DFT results

* MnPt6Ga (P4/mmm): DFT-r2SCAN imaginary dielectric function ε2 (interband only) at 0.5 eV 41, imaginary dielectric function ε2 (interband only) at 0.75 eV 41, imaginary dielectric function ε2 (interband only) at 1 eV 33, imaginary dielectric function ε2 (interband only) at 1.25 eV 32, imaginary dielectric function ε2 (interband only) at 1.5 eV 26, imaginary dielectric function ε2 (interband only) at 2 eV 27
* La3Cu2In (P4/mmm): DFT-r2SCAN reflectivity for light of wavelength 450 nm 54 %, reflectivity for light of wavelength 550 nm 58 %, reflectivity for light of wavelength 633 nm 53 %, reflectivity for light of wavelength 650 nm 53 %